{"formula": "ordered LiTa0.5Nb0.5O3", "sg": "Amm2", "case": "(010) face, film thickness 6.6 Å", "xc": "GGA-PBEsol", "average nearest-neighbor distance ⟨dNN⟩ [Å]": 1.868, "film thickness t from the outermost nuclear positions [Å]": 6.079, "shortest interatomic distance d_min [Å]": 1.816}
{"formula": "ordered Ta0.5Nb0.5WO4", "sg": "Cmmm", "case": "(010) face, film thickness 7.0 Å", "xc": "LDA", "E_vac − EF [eV]": 5.49}
{"formula": "manganese aluminum germanide (MnAlGe)", "case": "(001) slab, with a thickness of about 12 Å", "xc": "GGA-PBEsol", "D(E) averaged from about 0.2 eV below to about 0.2 eV above EF [states/eV per atom]": 0.517, "spin polarisation in the vicinity of the Fermi level [%]": -8.04, "maximum spin magnetic moment on a single atom [μB]": 1.970}
{"formula": "AuTeI", "sg": "P21/c", "case": "(001) face, film thickness 7.1 Å", "xc": "r²SCAN", "average nearest-neighbor distance ⟨dNN⟩ [Å]": 2.631, "film thickness t from the outermost nuclear positions [Å]": 7.319, "shortest interatomic distance d_min [Å]": 2.569}
{"formula": "sodium trisulfide (Na2S3)", "sg": "Cmc21", "xc": "r²SCAN+rVV10", "E_form [eV per atom]": -0.88, "measured": "Na2S3 (phase not stated): formation enthalpy = -103.4 kcal/mol (298 K)"}
{"formula": "SrAg4As2", "sg": "R-3m", "case": "(10-11) face, film thickness 3.9 Å", "xc": "PET-MAD-S 1.6 (machine-learned potential)", "γ_surf [J/m2]": 0.84}
{"formula": "ordered CdS0.2Se0.4Te0.4", "sg": "R3m", "xc": "Stillinger-Weber (force field)", "GH [GPa]": 26.03, "E_VRH [GPa]": 66.30, "C11 [GPa]": 83.48, "C12 [GPa]": 31.04, "C13 [GPa]": 29.46, "C33 [GPa]": 92.31}
{"formula": "Zn3SSe2", "sg": "P3m1", "case": "arsenic on the sulfur site, substitution level 1/4", "xc": "SCAN", "remark": "doubtful", "M_tot per cell [μB]": 0.445, "maximum spin magnetic moment on a single atom [μB]": 0.103}